DFT results

Task: estimate the GFN1-xTB (tight binding) result for rhombohedral Mo2Si5C7 (space group R3m) (at 4 GPa).
Answer: density of states within about 0.4 eV of the Fermi energy 0.391 states/eV per atom

Task: estimate the LDA result for orthorhombic Ti4V3MoN4 (space group Pmm2) (-3% biaxial strain in the (010) plane).
Answer: density of states within about 0.4 eV of the Fermi energy 0.608 states/eV per atom

Q: What does GGA-PBE give for WC2 (space group P63/mmc) (on the lattice of WB2)?
A: The density of states within about 0.4 eV of the Fermi energy is 0.476 states/eV per atom.

Q: What does r²SCAN give for hexagonal Ta3FeS6 (space group P6_322) (-1% uniaxial strain along [0001])?
A: The density of states within about 0.4 eV of the Fermi energy is 0.227 states/eV per atom, the spin polarization near the Fermi level is 23.06 % and the highest spin magnetic moment among all atomic sites is 0.861 Bohr magnetons.

Q: What does WC give for rhombohedral Li8VO6 (space group R-3) (remark: doubtful)?
A: The density of states within about 0.4 eV of the Fermi energy is 0.241 states/eV per atom and the spin polarization near the Fermi level is 99.75 %.

Q: What does RPBE give for hexagonal HfMo2N3 (space group P-6m2)?
A: The density of states within about 0.4 eV of the Fermi energy is 0.401 states/eV per atom.

Q: What does SCAN give for HfTi4Se10 (space group P-3m1)?
A: The density of states within about 0.4 eV of the Fermi energy is 0.226 states/eV per atom.

Experiment gives Fe (γ, Fm-3m) an ordered moment of 0.7 μB (for Fe, neutron diffraction).
Task: estimate the AM05 result for tetragonal Fe (space group I4/mmm).
Answer: density of states within about 0.4 eV of the Fermi energy 1.387 states/eV per atom and highest spin magnetic moment among all atomic sites 1.038 Bohr magnetons